First-principles data

According to HSE06, Co_Ga in monoclinic gallia (charge -1, spin 3/2, on the Ga site with 6 O at a mean 2.00 Å, about Cs symmetry, nucleus: Ga with 4 O at 1.81 to 1.87 Å, 3.34 Å from the atom with the most spin, mean of 2 alike) (remark: the isotropic part lacks core polarization) has a principal ⁶⁹Ga hyperfine value (smallest in size) of 1.91 MHz, a principal ⁶⁹Ga hyperfine value (middle in size) of 2.57 MHz and a principal ⁶⁹Ga hyperfine value (largest in size) of 3.38 MHz.
At the HSE06 level, Ga_N in wurtzite gallium mononitride (charge +1, spin 3/2, about C3v symmetry, nucleus: Ga with 3 N at 1.92 Å and 1 Ga at 2.34 Å, 2.34 Å from the atom with the most spin) (remark: the isotropic part lacks core polarization) shows a principal ⁶⁹Ga hyperfine value (smallest in size) of 31.4 MHz, a principal ⁶⁹Ga hyperfine value (middle in size) of 31.4 MHz and a principal ⁶⁹Ga hyperfine value (largest in size) of 103 MHz.
At the HSE06 level, Mn_Ga in indium gallium zinc oxide (P2/m, monoclinic) (Ga and Zn ordered in rows, charge +2, spin 1, about Cs symmetry, nucleus: Ga with 5 O at 1.85 to 2.09 Å, 3.35 Å from the atom with the most spin, mean of 2 alike) (remark: the isotropic part lacks core polarization) shows a principal ⁶⁹Ga hyperfine value (smallest in size) of 12.4 MHz, a principal ⁶⁹Ga hyperfine value (middle in size) of 12.8 MHz and a principal ⁶⁹Ga hyperfine value (largest in size) of 14.3 MHz.
At the HSE06 level, a vacancy of Ga next to a vacancy of P in zinc-blende GaP (F-43m) (charge -1, spin 1/2, about Cs symmetry, nucleus: Ga with 3 P at 2.33 to 2.34 Å, with the most spin, mean of 2 alike) (remark: this charge is never the stable one; the isotropic part lacks core polarization) shows a principal ⁶⁹Ga hyperfine value (smallest in size) of 204 MHz, a principal ⁶⁹Ga hyperfine value (middle in size) of 205 MHz and a principal ⁶⁹Ga hyperfine value (largest in size) of 338 MHz.